Simulation summary

| Formula | Symmetry | Theory | Result |
|---|---|---|---|
| L12 ZrAl3 | Pm-3m | Meep, on r2SCAN | contrast of the reticle's dense line/space pattern 90.8 %; mask ΔBF between two pitches 12.5 nm |
| α-GeTe | R3m | rev-vdW-DF2 | net magnetic moment μ 0.00 Bohr magnetons per atom |
| 1T-TiSe2 | - | r2SCAN+D4, with independent particles | k (film, λ = 248 nm) 2.27; n_film(248 nm) 1.74 |
| SnBeCu2Te4 | I-4, #82 | hybrid DFT (HSE06) | computed minimum direct energy gap 1.10 eV; theoretical density 5.85 g/cm3; ΔE vs. competing phases -4 meV per atom |